Simulation summary

TPSS predicts that Ni2AuZn (space group No. 139) ((001) biaxial strain, ε = -2.25%) has an average electron speed at the Fermi level of 3.171 10⁵ m/s.